DFT results

formula & system & method & remark & result \\
\hline
Si$_3$Ge in the P-4m2 structure with 12.5% In occupancy of the Ge sublattice (1.5×10²¹ cm⁻³) & ordered alloy, neutral dopants in a periodic supercell, undoped r2SCAN lattice parameters, without SOC & HSE06 on r²SCAN geometries & not checked against measurements & Fermi level below the valence band edge (undoped host with as many holes in jellium) 0.434 eV \\
SiGe (F-43m) with B replacing 0.926% of the Ge atoms (2.2×10²⁰ cm⁻³) & ordered alloy, neutral dopants in a periodic supercell, undoped r2SCAN lattice parameters, without SOC & DFT (r2SCAN) & not checked against measurements & Fermi level below the valence band edge 0.135 eV; Fermi level below the conduction band edge 0.902 eV \\
2H-MoS2 (P63/mmc) with Ta on 4.17% of the Mo sites (7.7×10²⁰ cm⁻³) & bulk layered crystal, periodic array of neutral dopants, at the undoped r2SCAN+rVV10 lattice, no spin-orbit coupling & LAK on r²SCAN+rVV10 geometries & not checked against measurements & Fermi level below the valence band edge (undoped host with as many holes in rigid bands) 0.386 eV; density of states at the Fermi level (undoped host with as many holes in rigid bands) 3.3e+21 per eV per cm³ \\
4H-SiC:Ga (P63mc, [Ga] = 1.0×10²¹ cm⁻³, 2.08% of Si sites) & neutral impurity under periodic boundary conditions, hexagonal-layer site surrounded by 4 C, site-symmetry group 3m, cell held at the undoped r2SCAN lattice, without spin-orbit coupling & TASK on r²SCAN geometries & not checked against measurements; another form is close in energy, and other methods may prefer it & Fermi level below the valence band edge 0.145 eV; Fermi level below the conduction band edge 3.088 eV \\
Tl-doped Si (Fd-3m, 7.7×10²⁰ cm⁻³, 1.56 at.% substitutional Tl) & regularly spaced neutral dopants, constrained to the pristine r2SCAN cell, no SO coupling & LAK on r²SCAN geometries & not checked against measurements & Fermi level below the valence band edge (undoped host with as many holes in jellium) 0.254 eV \\
B-doped Si (Fd-3m, 9.2×10²⁰ cm⁻³, 1.85 at.% substitutional B) & regularly spaced neutral dopants, constrained to the pristine r2SCAN cell, no SO coupling & HSE06 on r²SCAN geometries & not checked against measurements & Fermi level below the valence band edge (undoped host with as many holes in jellium) 0.294 eV \\
SiGe (F-43m) with B replacing 3.7% of the Ge atoms (8.7×10²⁰ cm⁻³) & ordered alloy, neutral dopants in a periodic supercell, undoped r2SCAN lattice parameters, without SOC & TASK on r²SCAN geometries & not checked against measurements & Fermi level below the valence band edge (undoped host with as many holes in jellium) 0.364 eV \\
GaAs (F-43m) with C replacing 3.12% of the As atoms (6.9×10²⁰ cm⁻³) & regularly spaced neutral dopants, constrained to the pristine r2SCAN cell, no SO coupling & LAK on r²SCAN geometries & not checked against measurements & Fermi level below the valence band edge (undoped host with as many holes in jellium) 0.221 eV \\
InP (F-43m) with Mg on 3.12% of the In sites (6.1×10²⁰ cm⁻³) & periodic array of neutral dopants, at the undoped r2SCAN+rVV10 lattice, no spin-orbit coupling & TASK on r²SCAN geometries & not checked against measurements & Fermi level below the valence band edge (undoped host with as many holes in rigid bands) 0.183 eV; density of states at the Fermi level (undoped host with as many holes in rigid bands) 5.1e+21 per eV per cm³ \\
Si3Ge (P-4m2) with Al on 4.17% of the Si sites (1.5×10²¹ cm⁻³) & ordered alloy, periodic array of neutral dopants, site beside 2 Si and 2 Ge, at the undoped r2SCAN lattice, site symmetry mm2, no spin-orbit coupling & DFT (r2SCAN) & not checked against measurements; another form is close in energy, and other methods may prefer it & Fermi level below the valence band edge 0.388 eV; Fermi level below the conduction band edge 0.854 eV \\
Mg-doped GaAs (F-43m, 6.25% of Ga sites substituted, 1.4×10²¹ cm⁻³) & regularly spaced neutral dopants, constrained to the pristine r2SCAN cell, no SO coupling & LAK on r²SCAN geometries & not checked against measurements & Fermi level below the valence band edge 0.307 eV; Fermi level below the conduction band edge 1.781 eV \\
2H-WS2 (P63/mmc) with Ta on 12.5% of the W sites (2.3×10²¹ cm⁻³) & bulk layered crystal, periodic array of neutral dopants, at the undoped r2SCAN+rVV10 lattice, no spin-orbit coupling & TASK on r²SCAN+rVV10 geometries & not checked against measurements & Fermi level below the valence band edge (undoped host with as many holes in rigid bands) 0.754 eV; density of states at the Fermi level (undoped host with as many holes in rigid bands) 9.5e+21 per eV per cm³ \\